Calculated properties

monoclinic Ti4Mo4C5 in #8, neutral Ti vacancy (VTi) (site 1 of 3), 26-site supercell by PBE -> average outward displacement of the defect's nearest neighbors -0.026 Å, largest displacement of a host atom 0.100 Å
InS in P-6m2, neutral S-on-In antisite (site 1 of 2), 32-atom cell by PBE+D3(BJ) -> average outward displacement of the defect's nearest neighbors -0.016 Å, largest displacement of a host atom 0.688 Å
orthorhombic Ga3AlAs4 in #23, neutral Al-on-As antisite (AlAs), biaxially strained by +0.5% in the (100) plane, cell of 32 atoms by PBEsol -> average outward displacement of the defect's nearest neighbors 0.063 Å, largest displacement of a host atom 0.121 Å
monoclinic Ag2InGaO4 in #10, neutral In-on-Ga antisite (InGa), 32-site supercell by PBEsol -> average outward displacement of the defect's nearest neighbors 0.140 Å, largest displacement of a host atom 0.159 Å